Within HSE06, GaTiV2O6 (R3) is found to have a computed least direct gap of 1.31 eV.

C<sub>4</sub>H<sub>11</sub>NO<sub>6</sub>P<sub>2</sub> (No. 2) was studied in r²SCAN+rVV10, where its computed least direct gap equals 6.49 eV.

Within r2SCAN, YbP2N4 (Cc) is found to have a computed least direct gap of 0.92 eV and a computed band gap with spin-orbit coupling of 0.49 eV.

Within HSE06, CaMgMnCl6 (P42nm) is found to have a computed least direct gap of 5.69 eV.

Within HSE06, Tl<sub>2</sub>BiAsTe<sub>4</sub> (No. 10) is found to have a computed least direct gap of 0.36 eV and a computed band gap with spin-orbit coupling of 0.00 eV.

Within HSE06, AgAuGa<sub>2</sub>Se<sub>4</sub> (No. 82) is found to have a computed least direct gap of 0.83 eV, a computed band gap with spin-orbit coupling of 0.77 eV and a computed least direct gap with spin-orbit coupling of 0.77 eV.

Within HSE06, Ca3Ga2Ge4O14 (C2) is found to have a computed least direct gap of 5.08 eV and a computed band gap with spin-orbit coupling of 5.08 eV.

Within HSE06, Cs<sub>3</sub>Mg<sub>2</sub>CoH<sub>9</sub> (No. 12) is found to have a computed least direct gap of 1.43 eV.

C<sub>6</sub>H<sub>10</sub>BF<sub>4</sub>N<sub>3</sub>O<sub>2</sub> (No. 4) was studied in r²SCAN+rVV10, where its computed least direct gap equals 4.93 eV.

KAgVBr<sub>6</sub> (No. 5) was studied in HSE06, where its computed least direct gap equals 1.25 eV.

C2H5IN6PbS (P21/c) was studied in HSE06, where its computed least direct gap equals 3.90 eV, its computed band gap with spin-orbit coupling equals 3.46 eV and its computed least direct gap with spin-orbit coupling equals 3.49 eV.

C<sub>15</sub>H<sub>18</sub>N<sub>2</sub>O<sub>5</sub> (No. 2) was studied in r²SCAN+rVV10, where its computed least direct gap equals 2.79 eV.